{"compound": "interstitial H near the HfO2/Si(001) interface", "system": "6.9 Å into the amorphous HfO2 from interface 2, the lower (001) face of Si against HfO2, bonded to 1 O at charge +1, bonded to 2 Hf at charge -1", "method": "DFT (r2SCAN)", "remark": "one site in one model; shallow levels aren't counted", "q for all EF within the Si band gap [e]": 1}
{"compound": "Si dangling bond (backed by two Si and one O) with B in place of the Si near the interface of La-doped HfO2/SiO2 on Si(001)", "system": "depth 0.4 Å in the Si, lower (001) face against SiO2, interface 4", "method": "DFT (r2SCAN)", "remark": "one site in one model; shallow levels aren't counted", "q for all EF within the Si band gap [e]": 0.00}
{"compound": "N DB with two Si back bonds near the Si4O5N2/(001) Si interface", "system": "3.7 Å from interface 2 on the amorphous Si4O5N2 side", "method": "TASK", "remark": "one site in one model; shallow levels aren't counted", "q for all EF within the Si band gap [e]": -1}
{"compound": "N on Si's site with added H near the interface of SiO2 on Si(001)", "system": "2.8 Å into the Si from interface 1", "method": "DFT (r2SCAN)", "remark": "one site in one model; shallow levels aren't counted", "q for all EF within the Si band gap [e]": 0.00}